DFT results

Formula  Symmetry  System  Functional  Remark  Result
tetragonal Sc4SbTe3 (100) surface  I4/mmm  14.5 Å film  HISS  doubtful: it includes the strain energy of another functional's geometry  surface energy σ 0.37 J m-2
zircon gadolinium vanadate  -  W on the vanadium site (W_V), 25% W  GGA-PBEsol  -  unit-cell parameter a 7.220 Å; c 6.387 Å; mean distance between the dopant and its 4 nearest neighbours 1.797 Å; ΔV/V (per-atom volumes) 2.243 %
triclinic ordered Sn0.5Ge0.5S0.25Te0.75  P-1  -  N12  -  V/N 27.1 A^3/atom
monoclinic Ag7Cu2  C2/m  -  PET-MAD-S 1.6 (machine-learned potential)  -  heat of formation 0.05 eV/atom
monoclinic MnFe3PdNi  Pm  Au on the Pd site (Au_Pd), 1 in 6  r²SCAN  doubtful: a reported test of magnetic order or of stability may not show what is said of it  M_tot per cell 81.39 μ_B; largest on-site spin moment 3.663 μ_B
tetragonal Zn2PBr  I-42d  -  HSE06  -  computed band gap 2.74 eV
orthorhombic Ca2Pd3Pt3Al4  Cmmm  -  HSEsol  doubtful  DOS within ~0.4 eV of EF 0.200 states/eV per atom
monoclinic CdZn5SeTe5  Cm  neutral Cd antisite on the Zn site (Cd_Zn) (site 3 of 5), 36-atom cell  revPBE0  -  computed largest energy gap near the Fermi level 2.536 eV; computed gap between the highest occupied and lowest unoccupied levels 2.536 eV
ScCo6Ge4Si2  P6/mmm  (10-11) surface, 11.2 Å film  PET-OMat-S (machine-learned potential)  -  surface energy σ 1.62 J m-2
hexagonal Laves phase YbOs2  -  neutral Os vacancy defect (Vac_Os) (12-fold site), 36-atom cell, Yb-rich  GGA-PBEsol  -  E_f 1.79 eV
cubic Fe12CoNi3  Pm-3m  -  HSE06  -  net magnetization 2.43 μ_B/atom
rhombohedral Zr3Pd4  R-3  Cu on the Pd site (Cu_Pd) (site 2 of 3), 1 in 16  PET-MAD-S 1.6 (machine-learned potential)  -  ΔE_sub 1.10 eV